monoclinic hafnium oxide [P2₁/c, #14], (Si_Hf–C_O) defect complex, most favourable atomic arrangement for each defect charge | HSE06 hybrid DFT (remark: the supercell may bias an open shell's anisotropy; not checked against measurements) | dΔE_f/dε for (001) in-plane biaxial strain (positive in tension), q = +3, εF = 0 at the VBM: -47 meV/% | linear coefficient of E_f(ε) for uniaxial stress in the [100] direction, ε > 0 in tension, charge state +3, εF at the VBM: -20 meV/%
β-Ga2O3 [C2/m], Al on Ga's site next to interstitial O, in its lowest form at each charge | DD-r2SCAN (remark: the supercell may bias an open shell's anisotropy; not checked against measurements) | dΔE_f/dε for (001) in-plane biaxial strain (positive in tension), q = +1, εF = 0 at the VBM: -94 meV/% | linear coefficient of E_f(ε) for uniaxial stress in the [100] direction, ε > 0 in tension, charge state +1, εF at the VBM: -5 meV/%
α-quartz silica [P3₂21, #154], Hg_Si, most favourable atomic arrangement for each defect charge | HSEsol (remark: the supercell may bias an open shell's anisotropy; not checked against measurements) | dΔE_f/dε for (001) in-plane biaxial strain (positive in tension), q = -1, εF = 0 at the VBM: -103 meV/% | rate of change of the formation energy with uniaxial-stress tensile strain along [100], q = -1, Fermi energy at the valence band edge, lowest value over orientations: -57 meV/% | maximum strain derivative of the defect formation energy over orientations, uniaxial tension along [100], charge state -1, Fermi level at the VBM: -24 meV/%
hexagonal lanthanum oxide [P3̄m1, #164], Co_La, most favourable atomic arrangement for each defect charge | HSE06 hybrid DFT (remark: the supercell may bias an open shell's anisotropy; not checked against measurements) | rate of change of formation energy with (001) in-plane biaxial tensile strain at charge 0: 168 meV/% | strain derivative of the defect formation energy for uniaxial stress along [100] (tensile strain positive), charge state 0, minimum over defect orientations: 19 meV/% | dE_f/dε for uniaxial stress ∥ [100] (ε > 0 in tension, q = 0, max. over orientations): 34 meV/%
rutile tin dioxide [P4₂/mnm, #136], Ag_Sn, most favourable atomic arrangement for each defect charge | r2SCAN meta-GGA (remark: the supercell may bias an open shell's anisotropy; not checked against measurements) | rate of change of formation energy with (001) in-plane biaxial tensile strain at charge 0: 49 meV/% | strain derivative of the defect formation energy under uniaxial tension along [100], charge state 0: 10 meV/%
bixbyite indium oxide, Mo_In, most favourable atomic arrangement for each defect charge | DD-r2SCAN (remark: the supercell may bias an open shell's anisotropy; not checked against measurements) | (dE_f/dε_∥)_min over orientations, (001) biaxial strain, tension positive, q = +1, EF = E_VBM: 41 meV/% | (dE_f/dε_∥)_max over orientations, (001) biaxial strain, tension positive, q = +1, EF = E_VBM: 46 meV/% | rate of change of the formation energy with uniaxial-stress tensile strain along [110], q = +1, Fermi energy at the valence band edge, lowest value over orientations: 4 meV/% | maximum strain derivative of the defect formation energy over orientations, uniaxial tension along [110], charge state +1, Fermi level at the VBM: 24 meV/%
InGaZnO4 [P2/m], Hf on In's site next to a vacancy of In, with its cations ordered, in its lowest form at each charge | DD-r2SCAN (remark: the supercell may bias an open shell's anisotropy; not checked against measurements) | dΔE_f/dε for (001) in-plane biaxial strain (positive in tension), q = -1, εF = 0 at the VBM: 34 meV/% | linear coefficient of E_f(ε) for uniaxial stress in the [100] direction, ε > 0 in tension, charge state -1, εF at the VBM: 25 meV/%
rutile germanium dioxide [P4₂/mnm, #136], Mo_Ge, most favourable atomic arrangement for each defect charge | DD-r2SCAN (remark: the supercell may bias an open shell's anisotropy; not checked against measurements) | rate of change of formation energy with (001) in-plane biaxial tensile strain at charge 0: -97 meV/% | strain derivative of the defect formation energy under uniaxial tension along [100], charge state 0: -25 meV/%
CaF2 [Fm-3m], O on F's site next to interstitial H, in its lowest form at each charge | HSE06 hybrid DFT (remark: the pair may not be bound; not checked against measurements) | (dE_f/dε_∥)_min over orientations, (001) biaxial strain, tension positive, q = +2, EF = E_VBM: -157 meV/% | (dE_f/dε_∥)_max over orientations, (001) biaxial strain, tension positive, q = +2, EF = E_VBM: -120 meV/% | rate of change of the formation energy with uniaxial-stress tensile strain along [110], q = +2, Fermi energy at the valence band edge, lowest value over orientations: -58 meV/% | maximum strain derivative of the defect formation energy over orientations, uniaxial tension along [110], charge state +2, Fermi level at the VBM: -23 meV/%
cuprite (cuprous oxide), (Hᵢ–Hᵢ) defect complex, most favourable atomic arrangement for each defect charge | r2SCAN meta-GGA (remark: the supercell may bias an open shell's anisotropy; not checked against measurements) | (dE_f/dε_∥)_min over orientations, (001) biaxial strain, tension positive, q = +1, EF = E_VBM: -44 meV/% | (dE_f/dε_∥)_max over orientations, (001) biaxial strain, tension positive, q = +1, EF = E_VBM: 17 meV/% | rate of change of the formation energy with uniaxial-stress tensile strain along [110], q = +1, Fermi energy at the valence band edge, lowest value over orientations: -15 meV/% | maximum strain derivative of the defect formation energy over orientations, uniaxial tension along [110], charge state +1, Fermi level at the VBM: 7 meV/%
rock salt magnesium oxide, Pt_Mg, most favourable atomic arrangement for each defect charge | r2SCAN meta-GGA (remark: the supercell may bias an open shell's anisotropy; not checked against measurements) | (dE_f/dε_∥)_min over orientations, (001) biaxial strain, tension positive, q = +1, EF = E_VBM: -124 meV/% | (dE_f/dε_∥)_max over orientations, (001) biaxial strain, tension positive, q = +1, EF = E_VBM: 8 meV/% | rate of change of the formation energy with uniaxial-stress tensile strain along [110], q = +1, Fermi energy at the valence band edge, lowest value over orientations: -59 meV/% | maximum strain derivative of the defect formation energy over orientations, uniaxial tension along [110], charge state +1, Fermi level at the VBM: 4 meV/%
anatase (titanium dioxide), Fe_Ti, most favourable atomic arrangement for each defect charge | DD-r2SCAN (remark: the supercell may bias an open shell's anisotropy; not checked against measurements) | dΔE_f/dε for (001) in-plane biaxial strain (positive in tension), q = -1, εF = 0 at the VBM: -61 meV/% | linear coefficient of E_f(ε) for uniaxial stress in the [100] direction, ε > 0 in tension, charge state -1, εF at the VBM: -24 meV/%
corundum (alumina), C_O, most favourable atomic arrangement for each defect charge | r2SCAN meta-GGA (remark: the supercell may bias an open shell's anisotropy; not checked against measurements) | rate of change of formation energy with (001) in-plane biaxial tensile strain at charge 0: -87 meV/% | strain derivative of the defect formation energy for uniaxial stress along [100] (tensile strain positive), charge state 0, minimum over defect orientations: -44 meV/% | dE_f/dε for uniaxial stress ∥ [100] (ε > 0 in tension, q = 0, max. over orientations): -4 meV/%
sinoite (disilicon dinitride oxide), N_O, most favourable atomic arrangement for each defect charge | HSE06 hybrid DFT (remark: the supercell may bias an open shell's anisotropy; not checked against measurements) | dΔE_f/dε for (001) in-plane biaxial strain (positive in tension), q = +1, εF = 0 at the VBM: -34 meV/% | linear coefficient of E_f(ε) for uniaxial stress in the [100] direction, ε > 0 in tension, charge state +1, εF at the VBM: 11 meV/%
monoclinic zirconia, Ta_Zr, most favourable atomic arrangement for each defect charge | DD-r2SCAN (remark: the supercell may bias an open shell's anisotropy; not checked against measurements) | rate of change of formation energy with (001) in-plane biaxial tensile strain at charge 0: 59 meV/% | strain derivative of the defect formation energy under uniaxial tension along [100], charge state 0: 9 meV/%
ordered Hf₀.₅Zr₀.₅O₂ [Pc, #7], Pt_Hf, ordered alloy, ground-state structure in each charge state | r2SCAN meta-GGA (remark: the supercell may bias an open shell's anisotropy; not checked against measurements) | dΔE_f/dε for (001) in-plane biaxial strain (positive in tension), q = -1, εF = 0 at the VBM: 22 meV/% | linear coefficient of E_f(ε) for uniaxial stress in the [100] direction, ε > 0 in tension, charge state -1, εF at the VBM: 7 meV/%
beta-silicon nitride, (P_Si–B_Si) defect complex, most favourable atomic arrangement for each defect charge | r2SCAN meta-GGA (remark: the supercell may bias an open shell's anisotropy; not checked against measurements) | dΔE_f/dε for (001) in-plane biaxial strain (positive in tension), q = +1, εF = 0 at the VBM: 176 meV/% | rate of change of the formation energy with uniaxial-stress tensile strain along [100], q = +1, Fermi energy at the valence band edge, lowest value over orientations: 45 meV/% | maximum strain derivative of the defect formation energy over orientations, uniaxial tension along [100], charge state +1, Fermi level at the VBM: 61 meV/%
cubic Y2O3 [Ia-3], vacancy of O next to a vacancy of O, in its lowest form at each charge | DD-r2SCAN (remark: the supercell may bias an open shell's anisotropy; not checked against measurements) | (dE_f/dε_∥)_min over orientations, (001) biaxial strain, tension positive, q = -1, EF = E_VBM: -67 meV/% | (dE_f/dε_∥)_max over orientations, (001) biaxial strain, tension positive, q = -1, EF = E_VBM: -28 meV/% | rate of change of the formation energy with uniaxial-stress tensile strain along [110], q = -1, Fermi energy at the valence band edge, lowest value over orientations: -27 meV/% | maximum strain derivative of the defect formation energy over orientations, uniaxial tension along [110], charge state -1, Fermi level at the VBM: -1 meV/%
wurtzite gallium nitride [P6₃mc, #186], Mg_Ga, most favourable atomic arrangement for each defect charge | DD-r2SCAN (remark: unreliable, as a carrier is only weakly bound; not checked against measurements) | rate of change of formation energy with (001) in-plane biaxial tensile strain at charge 0: -39 meV/% | strain derivative of the defect formation energy for uniaxial stress along [100] (tensile strain positive), charge state 0, minimum over defect orientations: -49 meV/% | dE_f/dε for uniaxial stress ∥ [100] (ε > 0 in tension, q = 0, max. over orientations): 5 meV/%
zircon-type ZrSiO₄, V_O, most favourable atomic arrangement for each defect charge | r2SCAN meta-GGA (remark: the supercell may bias an open shell's anisotropy; not checked against measurements) | dΔE_f/dε for (001) in-plane biaxial strain (positive in tension), q = -1, εF = 0 at the VBM: -9 meV/% | rate of change of the formation energy with uniaxial-stress tensile strain along [100], q = -1, Fermi energy at the valence band edge, lowest value over orientations: -38 meV/% | maximum strain derivative of the defect formation energy over orientations, uniaxial tension along [100], charge state -1, Fermi level at the VBM: 30 meV/%
rhombohedral LaAlO3 [R-3c], vacancy of O, in its lowest form at each charge | r2SCAN meta-GGA (remark: rough, as the host's stress is far from linear; the supercell may bias an open shell's anisotropy; not checked against measurements) | dΔE_f/dε for (001) in-plane biaxial strain (positive in tension), q = +1, εF = 0 at the VBM: 23 meV/% | rate of change of the formation energy with uniaxial-stress tensile strain along [100], q = +1, Fermi energy at the valence band edge, lowest value over orientations: -21 meV/% | maximum strain derivative of the defect formation energy over orientations, uniaxial tension along [100], charge state +1, Fermi level at the VBM: 18 meV/%